## Co₃Os₄ (space group R3̄m)
r2SCAN results
magnetic moment per atom: 0.00 μB/atom

## Lu₁₆Bi₁₅AuO₄₈ (space group R3)
r2SCAN results
remark: the magnetic order is undecided
magnetic moment per atom: 0.03 μB/atom

## NdThPd₆ (space group P4/mmm)
r2SCAN results
remark: 4f moments left out
magnetic moment per atom: 0.00 μB/atom

## aluminum niobate (space group Pm)
HSE06 results
magnetic moment per atom: 0.00 μB/atom